First-principles data

| Formula | Symmetry | Case | Functional | Result |
|---|---|---|---|---|
| monoclinic ordered Cd0.8Hg0.2S0.4Te0.6 | #8 | +2% biaxial strain in the (100) plane, other dimensions held | MACE-MPA-0 (machine-learned potential) | strain energy 6.766 meV atom⁻¹; mean in-plane stress (negative in compression) 1.601 GPa |
| HfGeO4 | Cmmm | -1.6% biaxial strain in the (010) plane | GGA-PBEsol | strain energy 12.85 meV atom⁻¹; mean in-plane stress (negative in compression) -11.74 GPa |
| monoclinic ordered NiSi0.25Ge0.75 | #6 | +1.2% shear strain between [001] and [100] | PET-OMat-S (machine-learned potential) | strain energy 0.598 meV atom⁻¹; shearing stress 1.219 GPa |
| cubic AlCNi3 | #221 | +4.5% uniaxial strain along [110] | PET-OMAD-S (machine-learned potential) | strain energy 10.10 meV atom⁻¹; uniaxial stress (+ tensile, − compressive) 6.726 GPa |
| hexagonal silicon(IV) oxide (SiO2) | #180 | +2.4% biaxial strain in the (10-10) plane, other dimensions held | SevenNet-0 (machine-learned potential) | strain energy 15.09 meV atom⁻¹; mean in-plane stress (negative in compression) 6.939 GPa |
| orthorhombic CoCu3 | #65 | -1.5% biaxial strain in the (001) plane | PET-OMat-S (machine-learned potential) | strain energy 4.728 meV atom⁻¹; mean in-plane stress (negative in compression) -4.426 GPa |
| α-Si3N4 | P31c | +1.2% biaxial strain in the (0001) plane | GGA-PBE | strain energy 4.358 meV atom⁻¹; mean in-plane stress (negative in compression) 5.534 GPa |
| trigonal ordered Si0.5Ge0.25Sn0.25 | #156 | +3% biaxial strain in the (0001) plane, other dimensions held | PET-OMAD-S (machine-learned potential) | strain energy 19.70 meV atom⁻¹; mean in-plane stress (negative in compression) 4.094 GPa |
| trigonal ordered InP0.5As0.5 | #156 | +3% biaxial strain in the (0001) plane | r²SCAN | strain energy 19.00 meV atom⁻¹; mean in-plane stress (negative in compression) 3.550 GPa |
| tetragonal AlNaSi | #129 | +1% biaxial strain in the (110) plane | PET-OMat-S (machine-learned potential) | strain energy 0.853 meV atom⁻¹; mean in-plane stress (negative in compression) 0.624 GPa |
| orthorhombic CN4Ti4V | #71 | -0.5% biaxial strain in the (001) plane | PET-OMAD-S (machine-learned potential) | strain energy 0.812 meV atom⁻¹; mean in-plane stress (negative in compression) -2.828 GPa |
| monoclinic molybdenum diphosphide (MoP2) | #12 | +1.12% shear strain between [010] and [001] | MACE-MPA-0 (machine-learned potential) | strain energy 0.567 meV atom⁻¹; shearing stress 1.096 GPa |
| rhombohedral ordered Sn0.25Si0.75 | #160 | +0.5% uniaxial strain along [11-20] | AM05 | strain energy 0.227 meV atom⁻¹; uniaxial stress (+ tensile, − compressive) 0.600 GPa |
| Fe13Co3 | P4/mmm | -3% biaxial strain in the (001) plane | EAM (force field) | strain energy 11.20 meV atom⁻¹; mean in-plane stress (negative in compression) -4.917 GPa |
| cubic strontium titanium trioxide | #221 | +1% biaxial strain in the (001) plane | PET-OMAD-S (machine-learned potential) | strain energy 2.617 meV atom⁻¹; mean in-plane stress (negative in compression) 3.497 GPa |
| tetragonal ordered ZnS0.5Te0.5 | #115 | -2.25% biaxial strain in the (110) plane | PET-OMAD-S (machine-learned potential) | strain energy 5.882 meV atom⁻¹; mean in-plane stress (negative in compression) -1.812 GPa |